Ca-doped tetragonal (P42/nmc) Hf$_{0.5}$Zr$_{0.5}$O$_{2}$ with Ca on 6.25% of cation sites and compensating vacancies on 3.12% of O sites, +2% biaxial strain relative to the polar phase's (111) plane, lowest-energy orientation for this phase, one Hf$_{15}$Zr$_{15}$Ca$_{2}$O$_{62}$ SQS cell | r2SCAN+rVV10 (remark: the tetragonal cell is distorted, and is tetragonal only on average) | mean q$_{B}$(Ca): 1.60 e | mean q$_{B}$(Hf): 2.73 e | mean q$_{B}$(Zr): 2.69 e | mean q$_{B}$(O): -1.36 e
antipolar orthorhombic (Pbca) HfO$_{2}$ doped with 3.12 cat.% Ca, charge-compensated by oxygen vacancies on 1.56% of the O sites, +3% biaxial strain relative to the polar phase's (001) plane, lowest-energy orientation for this phase, one Hf$_{31}$CaO$_{63}$ SQS cell | r2SCAN+rVV10 | mean q$_{B}$(Ca): 1.59 e | mean q$_{B}$(Hf): 2.73 e | mean q$_{B}$(O): -1.37 e
Ca-doped monoclinic ZrO$_{2}$ (P21/c) with Ca on 3.12% of cation sites and charge-compensating vacancies on 1.56% of O sites, +1% biaxial strain relative to the polar phase's (111) plane, lowest-energy orientation for this phase, one Zr$_{31}$CaO$_{63}$ SQS cell | r2SCAN+rVV10 | mean q$_{B}$(Ca): 1.57 e | mean q$_{B}$(Zr): 2.67 e | mean q$_{B}$(O): -1.34 e
monoclinic (P21/c) HfO2 with Ca on 9.38% of the cation sites and compensating vacancies on 4.69% of the O sites, stress-free, one quasi-random Hf29Ca3O61 cell | r2SCAN+rVV10 | mean q$_{B}$(Ca): 1.59 e | mean q$_{B}$(Hf): 2.71 e | mean q$_{B}$(O): -1.37 e
polar Pca2₁ Hf$_{0.5}$Zr$_{0.5}$O$_{2}$ containing Ca on 3.12% of cation sites together with compensating O-site vacancies on 1.56% of O sites, +2% biaxial strain relative to the polar phase's (111) plane, lowest-energy orientation for this phase, one Zr$_{16}$Hf$_{15}$CaO$_{63}$ SQS cell | r2SCAN+rVV10 | mean q$_{B}$(Ca): 1.58 e | mean q$_{B}$(Hf): 2.73 e | mean q$_{B}$(Zr): 2.69 e | mean q$_{B}$(O): -1.36 e
antipolar orthorhombic (Pbca) HfO$_{2}$ with Ca on 3.12% of cation sites, compensating vacancies on 1.56% and uncompensated vacancies on 1.56% of O sites, stress-free, Hf$_{31}$CaO$_{62}$ SQS supercell, one configuration | r2SCAN+rVV10 | mean q$_{B}$(Ca): 1.58 e | mean q$_{B}$(Hf): 2.69 e | mean q$_{B}$(O): -1.37 e
polar orthorhombic (Pca21) HfO2 with Ca on 6.25% of the cation sites and compensating vacancies on 3.12% of the O sites, stress-free, one quasi-random Hf30Ca2O62 cell | r2SCAN+rVV10 | mean q$_{B}$(Ca): 1.58 e | mean q$_{B}$(Hf): 2.72 e | mean q$_{B}$(O): -1.37 e
Ca-doped tetragonal (P42/nmc) HfO$_{2}$ with Ca on 6.25% of cation sites and compensating vacancies on 3.12% of O sites, -2% biaxial strain relative to the polar phase's (001) plane, lowest-energy orientation for this phase, one Hf$_{30}$Ca$_{2}$O$_{62}$ SQS cell | r2SCAN+rVV10 (remark: the tetragonal cell is distorted, and is tetragonal only on average) | mean q$_{B}$(Ca): 1.59 e | mean q$_{B}$(Hf): 2.72 e | mean q$_{B}$(O): -1.37 e
antipolar orthorhombic (Pbca) ZrO$_{2}$ doped with 3.12 cat.% Ca, charge-compensated by oxygen vacancies on 1.56% of the O sites, stress-free, Zr$_{31}$CaO$_{63}$ SQS supercell, one configuration | r2SCAN+rVV10 | mean q$_{B}$(Ca): 1.58 e | mean q$_{B}$(Zr): 2.69 e | mean q$_{B}$(O): -1.35 e
tetragonal (P42/nmc) Hf0.5Zr0.5O2 with Ca on 9.38% of the cation sites and compensating vacancies on 4.69% of the O sites, stress-free, one quasi-random Zr15Hf14Ca3O61 cell | r2SCAN+rVV10 (remark: the tetragonal cell is distorted, and is tetragonal only on average; nearer to cubic than to tetragonal) | mean q$_{B}$(Ca): 1.60 e | mean q$_{B}$(Hf): 2.73 e | mean q$_{B}$(Zr): 2.69 e | mean q$_{B}$(O): -1.37 e